Sc2Ir5P2 [P4/mmm] | r²SCAN | lowest plasmon: 23.88 eV | width of hyperbolic range: 0.00 eV